Crystal & Case & Method & Remark & Common logarithm of the preexponential factor A in s⁻¹ (T = 25 °C, zero-point contribution included) & Intrinsic rate constant at 400 °C with the molecule in place at the bond (log10 of the value in s⁻¹) & Common logarithm of the rate per bond in s⁻¹ at sorption equilibrium with 1 bar of gas at 400 °C & Common logarithm of the preexponential factor A in s⁻¹ (T = 400 °C, zero-point contribution included) & Intrinsic rate constant at 900 °C with the molecule in place at the bond (log10 of the value in s⁻¹) & Common logarithm of the rate per bond in s⁻¹ at sorption equilibrium with 1 bar of gas at 900 °C \\
\hline
vitreous Si$_{4}$O$_{5}$N$_{2}$ & reaction Si-N + HCl → Si-Cl + H-N of one molecule with one Si-N bond, at one 1.71 Å bond picked as typical, with the attacked Si bonded to 1 O and 3 N, and the leaving N to 3 Si at angles of 113° and 119° to the bond & transition-state theory on r²SCAN+rVV10 & not checked against measurements; a learned potential made the glass; the highest of 2 saddles; the attacked bond doesn't fully break; no tunnelling or back reaction & 13.3 & 3.3 & -5.0 & 12.9 & 7.3 & -0.5 \\